First-principles data

Within HSE06 on r2SCAN geometries, Ti interstitial in a-Si3N4 (net charge +2, Fermi energy at midgap, cell average over ground-state sites) (remark: not checked against measurements; a learned potential made the glass; the guest binds to a flaw of the glass in some cells; charge or spin leaves the guest in some cells; this method may prefer other sites) is found to have an insertion energy relative to an isolated Ti atom of -4.40 eV.
Within RPBE//rev-vdW-DF2, the reaction SiH2Cl2* → SiH2Cl* + Cl* on Si-terminated CoSi2(111) precovered with 3.6 CO per nm² (1.12 nm² cell) (remark: the reactant is unbound in this method, so this means little) is found to have an activation energy (E_a) relative to the adsorbed reactant state of 1.08 eV.
Within rev-vdW-DF2//r2SCAN+rVV10, the etch step (*NH)(*O)Si(OH)2 + H2O(g) + H2O(g) → (*O)Si(OH)3 + *NH2 + H2O(g) (H2O breaking the Si-N back bond, with a second H2O as the proton's relay; once the site has reacted with 1 H2O) on amorphous Si2N2O with 1.7 NH2, 3.4 OH and 3.4 NH per nm² (at the Si that starts bonded to O at 1.62, O at 1.63, O at 1.66 and N at 1.71 Å, whose 1.71 Å bond breaks, 1.18 nm² cell) (remark: not checked against measurements; its edge-sharing tetrahedra may be unusually reactive; one patch of a glass that a learned potential made; one site of one small amorphous model; the surface is metastable, as it has a lower form) is found to have a reaction energy from separated reactants to separated products of 0.74 eV, an energy change on forming the adsorbed products from the separated reactants of 0.15 eV and an E_des of the gaseous product of 0.58 eV.
Within RPBE on r2SCAN geometries, vacancy-assisted Ag migration in Ru-Ti compound RuTi in Pm-3m, No. 221 (Ru-site substitutional–vacancy pair, vacancy also on the Ru site) (remark: the same calculation in r2SCAN missed its lab check; an upper bound) is found to have a diffusion activation energy at constant vacancy concentration of 3.58 eV.
Ni on Ge's site in diamond-cubic Ge in Fd-3m (neutral, 1e20 defects/cm³) was studied in PBEsol (partly with r2SCAN force constants) + T-matrix and Boltzmann transport (remark: the same calculation in r2SCAN missed its lab check; rough, as its electronic state depends on the k-points; the host's gap nearly or wholly closes in this functional; rough, as an atom is too loosely held to be harmonic; the force constants are rough), where its κ_lat at 300 K with boundary scattering (L = 20 nm) equals 5.30 W/m·K, its κ_lat at 300 K with boundary scattering (L = 100 nm) equals 9.28 W/m·K and its κ_lat at 300 K with boundary scattering (L = 1000 nm) equals 12.8 W/m·K.
A Cl atom (bonded to Si of the surface; one of 2 alike) of reacted Cl2 (split into 2 × Cl (on Si)) on β-Si3N4 (0001) surface without adsorbates (θ = 0.67 nm⁻²) was studied in HSE06 ΔSCF on r2SCAN+rVV10 geometries (remark: not checked against measurements; the surface is metastable, as it has a lower form; other products may be lower), where its chemical shift ΔE_b of the chlorine 2p3/2 binding energy relative to chlorine bonded to chlorine in Cl2 vapour equals -3.15 eV.
Within ωB97M-V/SMD//B3LYP-D4, the fourth transition state in the aqueous cleavage of the Ge-N bond of GeF3-NHGe(OH)3 (a cluster model of the oxidised surface of a nitride of Ge) by water (3 further explicit waters, in pure water, associative path; at this point: Ge-O forms) is found to have a Ge(central)–N(leaving) Wiberg index of 0.50, a net atomic charge of the germanium centre from intrinsic atomic orbitals of 1.85 e, a q_IAO(leaving N) of -0.89 e and a Wiberg bond order of the Ge–O bond being formed of 0.04.
Within GGA-PBEsol, the band of the Si-O stretch of OH bonded to Si (the lower in wavenumber of 2 such; 2 modes per cell) at the reacting site after the step O-Ru(C5H5)* + HCOOH → O-Ru(O2CH)* + CpH (earlier: RuCp2 binds at O-H and loses Cp as CpH) on α-cristobalite SiO2(101) with 4.9 single silanols per nm² (1.6 nm² cell) (remark: not checked against measurements; the product may have lower forms) is found to have an out-of-plane IR intensity per cell of 45 km/mol.
The band of the antisymmetric Mo-F stretch of F bonded to Mo (mixed with the Mo-O stretch of OH bonded to Hf and Mo; one mode per cell) at the reacting site after the step O-MoF5* + H2O → O-MoF4(OH)* + HF (earlier: MoF6 binds at O-H and loses F as HF) on hydroxylated monoclinic HfO2(-111), with 2.3 terminal OH and 2.3 bridging OH per nm² (1.3 nm² cell) was studied in GGA-PBEsol (remark: not checked against measurements; other bonds also changed, which the equation doesn't show; the product may have lower forms), where its out-of-plane IR intensity per cell equals 0.4 km/mol.
Within r2SCAN+rVV10, cation–anion codoped Pca2₁ Hf0.5Zr0.5O2 (Y on 6.25% of cation sites, Cl on 3.12% of anion sites) (fully relaxed (zero stress), one Hf15Zr15Y2O62Cl2 SQS realization, single ferroelectric domain, Voigt axes 1 ∥ long lattice vector and 3 ∥ P counted from fluorite) (remark: not checked against measurements) is found to have a piezoelectric tensor component e33 of -1.62 C/m2, a piezoelectric tensor component e31 of -1.60 C/m2, a piezoelectric tensor component e32 of -1.73 C/m2, a piezoelectric tensor component e15 of -0.23 C/m2 and a piezoelectric tensor component e24 of 0.58 C/m2.
A Zn atom (bonded to 5 O at 2.00 to 2.20 Å) in amorphous indium gallium zinc oxide with an atomic ratio of In:Ga:Zn = 4:1:1 (quenched sample no. 6, free of defects) was studied in r2SCAN with semicore states (remark: such values missed their lab check; a learned potential made the glass), where its ⁶⁷Zn quadrupolar coupling constant C_Q equals -12.0 MHz.
Al-site Y (Y_Al) in Nb-Al compound NbAl3 in I4/mmm, No. 139 (lowest of the nonequivalent sites, elemental-reference or zero-vacancy-energy bounds for the rich limits, equilibrium with other compounds disregarded) was studied in RPBE on r2SCAN geometries (remark: not checked against measurements), where its Y impurity formation energy in the Nb-rich limit, referenced to bulk Y equals 1.17 eV and its Y impurity formation energy in the Al-rich limit, referenced to bulk Y equals 1.73 eV.
the reaction ScCp2Cl* → ScCp2* + Cl* on Al/Sc-terminated Al3Sc(111) precovered with 10.3 H per nm² (2.03 nm² cell) was studied in rev-vdW-DF2 (remark: this method missed its lab check on clean surfaces' barriers; any barrier to entering the layer is left out), where its saddle-point energy with respect to the gaseous reactant equals -0.58 eV.
The recoil ejection of O from the surface of fluorinated bixbyite Y2O3(111), with 3.1 bridging F per nm² (kick along the outward normal to the O atom, which has 4 O-Y bonds to the surface and lies 1.78 Å below the highest atom, 1.94 nm² cell at 0 K, one trajectory after a recoil of 12.23 eV) was studied in r2SCAN molecular dynamics, where its O kinetic energy perpendicular to the surface at 40.02 fs equals 2.92 eV, its O kinetic energy perpendicular to the surface at 49.1 fs equals 2.35 eV, its O kinetic energy perpendicular to the surface at 59.05 fs equals 1.94 eV and its O kinetic energy perpendicular to the surface at 69.78 fs equals 1.67 eV.
A surface O atom (bonded to H and Ga, and to Al of the adsorbate; level with the adsorbate-free surface's top heavy atom) beside the adsorbed product of the step O-H* + AlMe3 → O-AlMe2* + CH4 on GaAs(110) surface with every topmost Ga capped by one OH and every topmost As by one H (θ = 0.74 nm⁻²) was studied in HSE06 ΔSCF on r2SCAN+rVV10 geometries (remark: its lab check passed, but had no case like this; the surface is metastable, as it has a lower form; the product may have lower forms), where its O 1s core-level binding energy (CLBE, from the surface's pre-adsorption vacuum level, aligned to one measured peak) equals 537.07 eV.
Ag_3/1T-SnS2 (monolayer) (minimum-energy piled-up or vertical arrangement) was studied in r2SCAN+rVV10, where its d_min(Ag-Ag) in the cluster equals 2.62 Å, its shortest bond length to surface S equals 2.49 Å, its overall charge state of the cluster from Bader charge analysis equals 0.59 e, its net Hirshfeld spin moment of the cluster equals 0.0 μ_B and its adhesion energy relative to the free cluster frozen in its supported geometry (positive = bound) equals 3.01 eV.
Within HSE, the Si-for-C substitution in the near-interface region of the SiO2/4H-SiC(1-100) stack (distance to interface 1: 5.6 Å, within 4H-SiC, site coordination: 4 Si) (remark: one site in one model; shallow levels aren't counted) is found to have a thermodynamically stable charge state with E_F at the 4H-SiC valence band maximum of 1 e and a thermodynamically stable charge state with the Fermi level at the 4H-SiC CBM of 0.00 e.
Randomly placed Hf atoms on Si sites in nickel silicide (NiSi) in Pnma, No. 62 (Si-site fraction 6%, overall site fraction 3.1/100, no phonons, direction-averaged) was studied in PBEsol + Kubo-Greenwood (remark: many defects may have changed form on relaxing), where its residual resistivity ρ_0 equals 63.3 μΩ-cm and its ρ_res/c (c = defect concentration) equals 20 μΩ cm per % of sites.
Mo_2 cluster on the clean m-WO3(001) surface (most stable cluster geometry obtained, surface reaction not included) was studied in HSE06+D3(BJ)//r2SCAN+rVV10 (remark: the same calculation in r2SCAN+rVV10 missed its lab check; an atom lies within the surface; may include a change of the surface itself; rests on an intact structure that is metastable against reacting with the surface), where its energy gain per atom on clustering of isolated adatoms (positive if clustering is favorable) equals -0.35 eV and its E_detach (one atom to an isolated adatom) equals -0.69 eV.
Within r2SCAN with half a core hole, an O atom (neighbours Zn at 1.96 Å (which has 4 O), In at 2.17 Å (6 O), In at 2.20 Å (6 O), In at 2.22 Å (6 O)) in amorphous indium gallium zinc oxide with an atomic ratio of In:Ga:Zn = 2:1:3 (quenched, defect-free, sample ID 1, 1 eV broadening applied, energy calibrant: measured ZnO peak) (remark: such values missed their lab check; a learned potential made the glass) is found to have an O K-edge XANES onset energy at σ = 0.25 Mb of 531.78 eV, an E_centroid (O K-edge XAS, 528–548 eV) of 538.44 eV, an O K-edge NEXAFS peak position (1st of 3) of 533.8 eV, a hν at the 2nd of 3 O K-edge absorption maxima of 539.1 eV and an energy of the 3rd of 3 absorption maxima at the oxygen K edge of 545.5 eV.
The ligand transfer O* + BBr3 → O-BBr2* + Br*, which hands Br to a top Sn atom (originally bonded to 5 O) on bare rutile-phase SnO2(110) slab (surface area of 1.29 nm² per cell) was studied in r2SCAN+rVV10 (remark: sensitive to the slab's thickness), where its d(Br–Sn) of the new bond in the product equals 2.51 Å and its d(B–O) of the new bond in the product equals 1.33 Å.
Within harmonic transition-state theory on rev-vdW-DF2, CH3CH2CH2CH* → CH3CH2CH2C* + H* on Al/Cu-terminated η2-CuAl(001) (axes b < c < a) (remark: this method missed its lab check on barriers) is found to have a log10(k_1/s⁻¹), forward step, T = 200 °C of -2.9, a log10(k_1/s⁻¹), forward step, T = 300 °C of -0.1, a log10(k_1/s⁻¹), forward step, T = 400 °C of 2.0 and a log10 of the reverse rate coefficient in s⁻¹ per surface site at 300 °C, for unit coverages of the reacting species of 3.6.
The band of the C-H stretch of CH bonded to two C and three Mo (the lower in wavenumber of 2 such; one mode per cell) at the reacting site after the step Pt(MeCp)Me3 → Pt(MeCp)Me2* + Me* on uncovered (110) face of molybdenum (in-plane cell area of 1.1 nm²) was studied in rev-vdW-DF2 (remark: not checked against measurements; other bonds also changed, which the equation doesn't show; the product may have lower forms), where its out-of-plane IR intensity per cell equals 0.0 km/mol.
Within HSE06 ΔSCF, a Hf atom (bonded to 5 O at 2.00 to 2.07 Å; 2.7 Å from the defect's centre; 2.1 Å into the amorphous HfO2 from the SiO2/HfO2 interface nearest the channel's lower face) at interstitial H (charge +1; 2.4 Å into the amorphous HfO2 from the SiO2/HfO2 interface nearest the channel's lower face) in a stack of HfO2/SiO2 on Si(110) (remark: atoms' shifts narrowly missed their lab check; one small model of the interface; a final state kept from drawing electrons into an empty level; the frozen core made Hf's shifts 21% too large in test molecules) is found to have a Hf 4f core-electron binding energy shift (ΔCEBE), zeroed at the interior average of the amorphous HfO2 film without the defect of 0.37 eV.
Within HISS + one-dimensional multiphonon theory with HSE06 coupling, the N–N complex (N_C–N_i) in 4H-SiC in P63mc, No. 186 (C_h site, net magnetic moment 1 μB at q = +1 and 0 μB at q = 0, not the lowest-energy form but a metastable one at q = +1) (remark: such values missed their lab check badly, and real capture can be far faster) is found to have a hole trapping cross-section at 300 K, direct multiphonon mechanism, trap charge 0 before capture of 3.9e-16 cm².
Vacancy-assisted Os migration in vanadium nitride (VN) in P-6m2, No. 187 (N-site substitutional–vacancy pair, vacancy also on the N site) was studied in PBEsol on r2SCAN geometries (remark: the same calculation in r2SCAN missed its lab check), where its diffusion activation energy at constant vacancy concentration equals 1.84 eV.
Within RPBE, titanium aluminum nitride (Ti2AlN) in P63/mmc, No. 194 (MAX phase, [1-100] shear in the (0001) plane with the other five stress components relaxed) is found to have a shear stress based on instantaneous area at a shear strain γ of 12.7% of 11.0 GPa, a shear stress based on instantaneous area at a shear strain γ of 13.1% of 11.0 GPa, a shear stress based on instantaneous area at a shear strain γ of 13.6% of 10.8 GPa, a shear stress based on instantaneous area at a shear strain γ of 14% of 10.5 GPa and a shear stress based on instantaneous area at a shear strain γ of 17.5% of -0.44 GPa.
Ga-site Gd (Gd_Ga) in monoclinic Ga2O3 (octahedral Ga site, neutral charge state, defect concentration 1 × 10²⁰ cm⁻³, directionally averaged) was studied in r2SCAN + T-matrix and Boltzmann transport (remark: this method missed its lab check), where its lattice contribution to the thermal conductivity at 200 K equals 19.8 W/m·K, its lattice contribution to the thermal conductivity at 400 K equals 10.3 W/m·K and its lattice contribution to the thermal conductivity at 600 K equals 7.16 W/m·K.
HI* dissociation into H* and I* on CO-covered Ru(0001) (CO coverage 9.8 nm⁻²) (in-plane cell area 1.02 nm²) was studied in optB88-vdW//rev-vdW-DF2 (remark: not checked against measurements), where its reaction energy with each species adsorbed separately equals -1.67 eV.
the reaction AlI3* → AlI2* + I* on Al/Ir-terminated IrAl(110) precovered with 9.8 F per nm² (1.02 nm² cell) was studied in harmonic transition-state theory on rev-vdW-DF2 (remark: this method missed its lab check on clean surfaces' barriers; the surface itself rearranges; the layer rearranges into a higher form than its reference, and a lower one may exist; an adsorbate has partly split; it may split as it lands; a ligand has nearly left the adsorbed molecule; the layer has a lower arrangement that the search missed; the barrier may be too high, as the path starts above the reactants' lowest state; the saddle has no imaginary mode on a rigid slab; the search may have missed a lower arrangement of the layer; may include a further rebuilding of the surface; may be too fast, as any rise to the separated fragments isn't counted), where its log10(k_1/s⁻¹), forward step, T = 200 °C equals 7.6, its log10(k_1/s⁻¹), forward step, T = 300 °C equals 8.3 and its log10(k_1/s⁻¹), forward step, T = 400 °C equals 8.9.
N on O's site near the interface of amorphous SiO2 on amorphous InGaZnO4 (1.3 Å into the amorphous InGaZnO4 from interface 1, at a site bonded to 1 Ga + 2 In) was studied in HISS (remark: one site in one model; a metastable level in HSE06; includes a wider rearrangement of the stack; an unsure charge correction; the same calculation in HSE06 missed its lab check), where its defect level (+4/0) above E_V of a-InGaZnO4 equals 2.43 eV.
the reaction NiCp(NO)* → Ni(NO)* + (Cp)* on Al-terminated Ni2Al3(10-11) was studied in harmonic transition-state theory on r2SCAN+rVV10//rev-vdW-DF2 (remark: the same calculation in rev-vdW-DF2 missed its lab check on barriers; it probably has a faster way to split; no saddle, and the path may rise further), where its log10(k_1/s⁻¹), forward step, T = 200 °C equals 8.6, its log10(k_1/s⁻¹), forward step, T = 300 °C equals 9.4, its log10(k_1/s⁻¹), forward step, T = 400 °C equals 10.0 and its log10 of the reactive sticking coefficient at 300 °C equals 0.0.